According to r²SCAN, a C dangling bond (backed by three C) near the interface of SiO2 on diamond(111) (0.9 Å into the diamond from interface 1) (remark: one site in one model; the same calculation in HSE06 failed its lab check on Si and SiC) has a transition level above valence band of diamond (0/-1) of 2.65 eV.